First-principles data

According to r²SCAN, from the optical spectrum, CaCu3Mn2O12Ru2 (Pn-3) (wavelength: 633, thickness: 10) has a ħω_p (Drude) of 1.68 eV.

According to r²SCAN, calcium magnesium antimonide (CaMgSb2) (Pnma) has a compression modulus of 38 GPa.

At the phonons alone in r²SCAN, at 300 K level, ordered SrGa1.5Al0.5 (P-6m2) shows a r2SCAN electron mean free path at 300 K, including any spin-orbit correction of 7.9 nm and a phonon-limited electrical resistivity at 300 K (r2SCAN, including any spin-orbit correction) of 30.11 μΩ·cm.

According to r²SCAN, the beta-tellurium trioxide(21-31) surface has a surface energy of 1.32 J/m2.

According to r²SCAN, ordered ZnSnAs0.5P1.5 (C2) has a phonon thermal conductivity κ_ph in the direction where it is highest, from the Boltzmann equation with r2SCAN at 300 K of 27.11 W/m·K.

According to r²SCAN, BaCdFP (P4/nmm) has a ΔH_f of -2.05 eV per atom.

At the r²SCAN level, intermetallic SrAg2Bi2 (P4/nmm) shows a current spin polarization P (majority minus minority) of 0.00 %, a minimum directional plasma frequency of 1.56 eV, a max. eigenvalue of the ω_p tensor of 4.97 eV, a ρλ figure of merit of 26.1 10⁻¹⁶ Ω m², a product of bulk resistivity and mean free path along the most favourable axis of 18.5 10⁻¹⁶ Ω m² and a resistivity times electron mean free path along the axis where the product is largest of 150.2 10⁻¹⁶ Ω m².

At the r²SCAN level, a (2 1 0) slab of cobalt rhodium arsenide (CoRhAs) (Pnma) shows a work function Φ of 4.64 eV.

According to HSE06, AsGdTe (Pnma) (temperature: 300) (remark: without scattering by spins, k-mesh untested) has a κ_L along the highest-κ_L direction (BTE, HSE06, 300 K) of 7.21 W/m·K, a Tr(κ_L)/3 of the isotope-pure crystal at 300 K from the phonon Boltzmann equation with HSE06 of 5.33 W/m·K, a lattice thermal conductivity κ_a at 300 K (Boltzmann transport, HSE06 hybrid functional) of 4.77 W/m·K, a κ_ph,b (300 K, HSE06 BTE) of 7.21 W/m·K and a c-axis κ_l at T = 300 K obtained by solving the BTE at the HSE06 level of 3.65 W/m·K.

According to r²SCAN, yttrium nickel germanide (YNi5Ge3) (Pnma) has a ΔH_f of -0.52 eV per atom.

At the HSE06 level, silver magnesium aluminum telluride (AgMg2AlTe4) (I-42m) shows a calculated band-gap energy of 2.63 eV.

According to r²SCAN+U, by a search for non-collinear orders, calcium manganese titanium oxide (Ca2MnTiO5) (Ima2) has a net moment μ_net with unconstrained spin directions of 0.00 μB per formula unit.

According to DD-RSH-CAM with spin-orbit coupling, C4LaN8RbSi (I-4) has a calculated DD-RSH-CAM minimum direct gap minus fundamental gap of 0.15 eV.

According to r²SCAN with the coupling to phonons, AsSc3Se2 (P-3m1) has a r2SCAN Sommerfeld coefficient of 10.84 mJ/(mol K²).

At the r²SCAN+rVV10 level, silver tetrathiophosphate (Ag3PS4) (Pmn2_1) shows a total magnetic moment per atom of 0.00 μ_B/atom.

According to r²SCAN, CdCu2S3SeSi (Cm) has a compression modulus of 78 GPa.